## 4H-silicon carbide, aluminum–carbon defect pair (Al_Si–Cᵢ), 4H polytype, charge +3, Cs symmetry
HSE06 at r2SCAN's lattice results
remark: further local modes may be missing
mean separation of the defect's carbon atom from 2 neighbouring carbon atoms: 1.324 Å
average Al–C bond length over 2 bonds to the defect Al: 1.869 Å

## C in Fd-3m, Sn on C's site next to interstitial C, charge -2, Cs symmetry
RPBE at r2SCAN's lattice results
remark: the defect has a further local mode, which wasn't calculated
mean separation of the defect's carbon atom from 2 neighbouring carbon atoms: 1.352 Å